First-principles data

Crystal  Case  Theory  Remark  Result
missing O atom with S added, near the boundary of amorphous HfO2 on amorphous In3GaZn2O8  at a depth of 0.1 Å in amorphous HfO2 from interface 1  TASK  one site in one model; a metastable level in HSE06; the glass itself may hold the carrier; the defect moves or rebonds away from this site; includes a wider rearrangement of the stack; its depth differs with its charge; the same calculation in HSE06 missed its lab check  transition level above valence band of amorphous In3GaZn2O8 (+4/+3) 0.98 eV
interstitial O near the interface of amorphous Al2O3 on amorphous In3GaZn2O8  1.4 Å into the amorphous Al2O3 from interface 2, bonded to 1 Al + 2 O at charge +2, bonded to 3 Al + 1 In at charge -2  HSE06  one site in one model; one charge is only metastable; the glass itself may hold the carrier; this method missed its lab check  transition level above valence band of amorphous In3GaZn2O8 (+2/+1) -0.06 eV; transition level below conduction band of amorphous In3GaZn2O8 (+2/+1) 2.32 eV; transition level above valence band of amorphous Al2O3 (+2/+1) 0.39 eV; transition level below conduction band of amorphous Al2O3 (+2/+1) 5.05 eV